Formula; Symmetry; Case; Method; Remark; Result
half-Heusler MgPdSb; -; (110) surface plane, 15.5 Å film; HSE06; doubtful; near-Fermi-level density of states (DOS, window half-width ≈ 0.2 eV) 0.349 states/eV per atom
BaFe2Si2; I4/mmm, No. 139; (101) surface plane, 11.4 Å film; LDA; -; "near-Fermi-level density of states (DOS, window half-width ≈ 0.2 eV) 0.965 states/eV per atom; degree of spin polarisation around EF -37.78 %; highest spin moment of any atom 1.676 μB"
Mn5Ir; P-62m; (10-10) surface, 7.6 Å film; r2SCAN; -; near-Fermi-level density of states (DOS, window half-width ≈ 0.2 eV) 1.196 states/eV per atom
Pd2Ni; C2/m, No. 12; (100) surface plane, 9.8 Å film; PBEsol; -; "near-Fermi-level density of states (DOS, window half-width ≈ 0.2 eV) 1.613 states/eV per atom; degree of spin polarisation around EF -67.46 %; highest spin moment of any atom 0.962 μB"